Calculated properties

| Crystal | Symmetry | Method | Result |
|---|---|---|---|
| intermetallic CrNi<sub>4</sub>Zn<sub>3</sub> | #123 | r²SCAN | mean Bader charge (Cr) 0.67 e; mean Bader charge (Ni) -0.33 e; mean Bader charge (Zn) 0.21 e |
| C<sub>9</sub>H<sub>24</sub>CoNP<sub>2</sub>S | #2 | r²SCAN+rVV10 | mean Bader charge (N) -1.38 e; mean Bader charge (H) 0.02 e; mean Bader charge (Co) 0.75 e; mean Bader charge (C) -0.43 e; mean Bader charge (P) 1.88 e; mean Bader charge (S) 0.16 e |